rhombohedral YFeO2 (yttrium iron oxide) (R-3m) | r2SCAN+U | site magnetic moment (max.): 2.79 Bohr magnetons | magnetisation μ_0M: 0.00 T | energy change from FM to the most stable non-FM ordering: -16 meV per magnetic atom